* RbIn5S8 (No. 12): DFT-HSE06 calculated least direct gap 2.43 eV, density 4.48 g/cm³, energy above competing phases 3 meV/atom